First-principles data

Compound; Case; Method; Remark; Vacuum level offset ΔE_vac (positive polar face minus negative polar face) [eV]
freestanding HfO2 membrane with (111) faces and 5 cation layers, derived from the polar oIII polymorph (Pca2_1); polar axis c, with 4 H2O taken up on each face and 1 × (H⁺ taken off on the positive face and H⁺ added on the negative face) per 45 Å² cell; PBEsol on r2SCAN+rVV10 geometries; "not checked against measurements; some molecules are loosely bound and turn easily; sensitive to the arrangement of H"; 0.94